Calculated properties

Calculations on RbB₂O₃F (P321, no. 150) with DFT (r2SCAN) yield a ΔEf of -2.69 eV atom⁻¹.
With DFT (r2SCAN), we obtain for hexagonal YH₃ (P6₃cm, no. 185) a ΔEf of -0.71 eV atom⁻¹. When YH3 (hexagonal, P-3c1) is measured, the formation enthalpy is -265.7 kJ/mol (298 K).